{"compound": "OH-terminated α-cristobalite SiO2(101) with 4.9 single Si-OH groups per nm²", "system": "band of the symmetric Hf-O stretch of OH bonded to two Hf (mixed with the Hf-O stretch of O bonded to two Hf; one mode per cell) at the reacting site after the step Hf-O-H* + Hf(NMe2)4 → Hf-O-Hf(NMe2)3* + HNMe2 (earlier: HfCl4 binds at O-H and loses Cl as HCl, then H2O replaces the grafted group's Cl with OH, releasing HCl (three times)), cell area 1.6 nm²", "method": "r2SCAN+rVV10", "remark": "the product may have lower forms", "mean bond length ⟨r⟩ of the stretching bonds [Å]": 2.061, "interatomic force constant along the bond axis, from the Cartesian Hessian [eV/Å²]": 12.2}